First-principles data

HSE06 run on NbMoRuC (P-6m2), V substituting for Nb, 1 in 8 finished: average DOS within approximately ±0.4 eV of the Fermi level = 0.468 states/eV per atom
GGA-PBEsol run on AgAu₄La₂Ge₃ (P-4m2), neutral point defect Ag_Au (site 3 of 3), 30 atoms per supercell finished: average DOS within approximately ±0.4 eV of the Fermi level = 0.443 states/eV per atom
r²SCAN run on ordered HfSe₁.₇₅Te₀.₂₅ (P3m1), point defect Cl_Se (site 2 of 7), Cl doping level: 14.3% finished: average DOS within approximately ±0.4 eV of the Fermi level = 0.250 states/eV per atom
r²SCAN run on Ni₃IrSi₂ (Pmc2₁), point defect Cu_Ni (next to 8 Ni and 5 Si), site fraction 1/12 finished: average DOS within approximately ±0.4 eV of the Fermi level = 0.263 states/eV per atom